Simulation summary

According to r²SCAN, a (110)-oriented surface of cubic Mn2RuSn [F-43m] (d_slab = 4.3 Å) has an electronic density of states near the Fermi level (within about 0.2 eV) of 0.522 states/eV per atom, a spin polarization ratio near the Fermi energy of 12.76 % and a largest single-site spin moment (m_max) of 3.971 Bohr magnetons. At the HSE06+D3 level, a 2D form of monoclinic SiSSe [P21/c] (number of layers: 2) shows a ⟨d_NN⟩ of 2.175 Å, a thickness excluding van der Waals radii of 9.960 Å and a mean interlayer d-spacing of 6.525 Å. According to HISS, a 2D form of ordered PdTeSe0.5S0.5 (remark: doubtful) has a work function Φ of 6.4 eV. According to revTPSS, a substitutional mercury impurity at the indium site in monoclinic Ag5InSn [C2/c] (1 in every 4 substituted) (remark: doubtful: it includes the strain energy of another functional's geometry) has a substitution energy of 0.2 eV. According to LDA, a (100)-oriented surface of monoclinic Ru5Rh [C2/m] (d_slab = 14.1 Å) has an electronic density of states near the Fermi level (within about 0.2 eV) of 1.059 states/eV per atom. According to PBEsol, AuCd2GaO4 [Aem2] has an electronic density of states near the Fermi level (within about 0.4 eV) of 0.233 states/eV per atom. At the SCAN level, monoclinic Cs2Rb2RhO4 [Cm] (remark: doubtful: it includes the strain energy of another functional's geometry) shows an enthalpy of formation of -1.3 eV/atom. At the PBEsol level, a substitutional sodium impurity at the iridium site in L12 NbIr3 (1 in every 24 substituted) shows an electronic density of states near the Fermi level (within about 0.4 eV) of 0.482 states/eV per atom. At the HSEsol level, a (10-10) film of Mn3Sn (about 9 Å thick, with Pt for the outermost Sn) (remark: doubtful: the result may owe much to the strain of another method's geometry) shows a work function Φ of 4.5 eV. At the SCAN+rVV10 level, trigonal MoVS3Se [P3m1] shows an electronic density of states near the Fermi level (within about 0.4 eV) of 0.165 states/eV per atom, a spin polarization ratio near the Fermi energy of -29.86 % and a largest single-site spin moment (m_max) of 1.076 Bohr magnetons. According to PBEsol, monoclinic Ti10PdPt [C2/m] has a v_t (polycrystal) of 2.343 km s⁻¹ and a Debye temperature (elastic) of 312.8 K. According to PBEsol, rhombohedral Ga13N2 [R-3m] has a cell volume per atom of 19 Å3/atom.